Computed values

Crystal & Space group & Case & Functional & Result \\
\hline
ordered Zn$_{0.5}$Cd$_{0.5}$Te & P3m1, trigonal & chlorine replacing tellurium (site 5 of 6), 1/18 substitution & r²SCAN & lattice constant a 4.452 Å; lattice constant c 22.24 Å; mean distance from the doped site to its 4 nearest neighbours 2.775 Å; change in volume per atom -0.151 % \\
Gd2 O3 & - & slab cut parallel to the (0001) plane, about 12 Å thick, with selenium in place of the outermost oxygen & LAK & net moment 2.80 μB/atom \\